When V2CaBaO7 (P21/c) is calculated with r²SCAN+U, the mass density is 3.63 g/cm^3 and the E_compound − E_competing phases is 1 meV per atom.

When Mg2CdZnS4 (Pmn21) is calculated with r²SCAN+rVV10, the mass density is 3.31 g/cm^3, the E_compound − E_competing phases is 32 meV per atom and the energy of cohesion is 3.63 eV/atom.

We ran r2SCAN on Ga3ZnON3 (P1) and found that its mass density is 6.00 g/cm^3, its E_compound − E_competing phases is 32 meV per atom and its energy of cohesion is 4.27 eV/atom.

We ran a fit to the RPA's screening (on r²SCAN's bands) on wolframite TaInO4 (P2/c) and found that its range-separation parameter μ is 1.43 Å⁻¹.